Computed values

DFT (r2SCAN) predicts that the ordered In0.2Al0.8N(130) surface [I-4] has a surface energy per unit area of 2.8 J/m^2.